First-principles data

Q: What does HISS give for the tetragonal Ga3CuEu(1 0 0) surface (space group I4mm, no. 107) (slab thickness = 6.3 Å) (remark: not the ground state; doubtful: it includes the strain energy of another functional's geometry)?
A: The surface energy is 1.01 J/m2.

Task: estimate the HSE result for the hexagonal In3AgPt2Y3(10-10) surface (space group P-62m, no. 189) (slab thickness = 20.0 Å) (remark: doubtful: it includes the strain energy of another functional's geometry).
Answer: surface energy 1.40 J/m2

Task: estimate the HSE result for the monoclinic ZrY5Sb6(0 1 0) surface (space group C2/m, no. 12) (slab thickness = 19.3 Å) (remark: doubtful: it includes the strain energy of another functional's geometry).
Answer: surface energy 1.09 J/m2

Q: What does GGA-PBEsol give for the (10-10) surface of Hf6PtTe2 (space group P-62m) (13.2 Å film)?
A: The surface energy is 1.41 J/m2.

Task: estimate the PBEsol+SOC result for the trigonal Ce2O2S(10-11) surface (space group P-3m1, no. 164) (slab thickness = 12.1 Å).
Answer: surface energy 1.34 J/m2

Task: estimate the HSE12 result for the monoclinic tribarium tungstate(0 1 0) surface (space group C2/m, no. 12) (slab thickness = 6.1 Å) (remark: doubtful: it includes the strain energy of another functional's geometry).
Answer: surface energy 0.58 J/m2

Q: What does r²SCAN give for the cubic MnCs2Cl6(1 1 0) surface (space group Fm-3m, no. 225) (slab thickness = 10.7 Å)?
A: The surface energy is 0.13 J/m2.

Q: What does BLYP give for the rhombohedral Ir3La8(0001) surface (space group R-3, no. 148) (slab thickness = 8.1 Å) (remark: doubtful: it includes the strain energy of another functional's geometry)?
A: The surface energy is 0.68 J/m2.

Q: What does HSE give for the tetragonal SrRbCl2Br(1 0 1) surface (space group P4/mbm, no. 127) (slab thickness = 7.0 Å) (remark: doubtful: the cells may differ in a second way, such as a distortion that only some of them made, so their differences needn't come from the stated change)?
A: The surface energy is 0.18 J/m2.

Q: What does GGA-PBEsol give for the hexagonal cesium nickel bromide(11-20) surface (space group P6_3/mmc, no. 194) (slab thickness = 11.1 Å)?
A: The surface energy is 0.16 J/m2.

Q: What does DFT-LDA give for the rhombohedral BiSc2Te(11-20) surface (space group R-3m, no. 166) (slab thickness = 4.2 Å)?
A: The surface energy is 0.89 J/m2.

Task: estimate the PET-MAD-S 1.6 (machine-learned potential) result for the tetragonal PdLaMgSi2(1 0 0) surface (space group I-4m2, no. 119) (slab thickness = 12.5 Å).
Answer: surface energy 1.39 J/m2

Task: estimate the GGA-PBEsol result for the (010) surface of YAlN2 (space group Pna21) (10.5 Å film).
Answer: surface energy 1.54 J/m2

Task: estimate the DFT-LDA result for the tetragonal NbHf2C3(0 0 1) surface (space group I4/mmm, no. 139) (slab thickness = 20.4 Å) (remark: doubtful: it includes the strain energy of another functional's geometry).
Answer: surface energy 2.07 J/m2

Task: estimate the HISS result for the triclinic Ni2Pd13(0 1 0) surface (space group P-1, no. 2) (slab thickness = 12.6 Å) (remark: doubtful: it includes the strain energy of another functional's geometry).
Answer: surface energy 1.43 J/m2

Q: What does DFT-LDA give for the monoclinic ordered Mg0.5Cd0.5Te(0 1 0) surface (space group C2/m, no. 12) (slab thickness = 10.5 Å)?
A: The surface energy is 0.66 J/m2.

Q: What does GGA-PBEsol give for the tetragonal Ni4Mo(1 0 0) surface (space group I4/m, no. 87) (slab thickness = 5.7 Å)?
A: The surface energy is 3.25 J/m2.

Task: estimate the HSE result for the monoclinic PbK2SSe(0 1 0) surface (space group P2_1/m, no. 11) (slab thickness = 4.3 Å).
Answer: surface energy 0.15 J/m2

Q: What does GGA-PBEsol give for the orthorhombic ordered Mg0.5Hg0.5S(1 0 0) surface (space group Pna2_1, no. 33) (slab thickness = 3.5 Å)?
A: The surface energy is 0.32 J/m2.

Q: What does MACE-MPA-0 (machine-learned potential) give for the tetragonal Ti6CBi2(1 0 1) surface (space group I4/mmm, no. 139) (slab thickness = 14.5 Å)?
A: The surface energy is 1.27 J/m2.

Task: estimate the HSEsol result for the trigonal WV2(10-10) surface (space group P-3m1, no. 164) (slab thickness = 14.7 Å) (remark: doubtful: it includes the strain energy of another functional's geometry).
Answer: surface energy 3.34 J/m2

Task: estimate the HISS result for the (100) surface of Co2Zn2Ga (space group P4/mbm) (5.9 Å film) (remark: doubtful: it includes the strain energy of another functional's geometry).
Answer: surface energy 0.21 J/m2

Q: What does GGA-PBEsol give for the trigonal Ir3Mg2Sb(10-10) surface (space group P-3m1, no. 164) (slab thickness = 15.3 Å)?
A: The surface energy is 1.64 J/m2.

Q: What does r²SCAN give for the (100) surface of Sr2CuFeO3S (space group P4/nmm) (9.6 Å film)?
A: The surface energy is 0.94 J/m2.